First-principles data

[HSE06 on r2SCAN geometries] amorphous InGaZnO4 with a low mass density of 5.24 g cm⁻³, Zn atom (with a share of the trapped electrons; neighbours O at 1.90, 1.93, 1.97 and 2.24 Å; nearest metal Ga at 3.19 Å; 2.46 Å from the defect) at an O vacancy (charge 0; the missing O was bonded to 2 In and 2 Zn; nearest metals In at 1.8 Å, In at 2.2 Å, Zn at 2.5 Å and Zn at 2.6 Å) (remark: such values missed their lab check; a learned potential made the glass): ⁶⁷Zn quadrupolar coupling constant C_Q = 32.2 MHz, asymmetry parameter of the nuclear quadrupole interaction = 0.42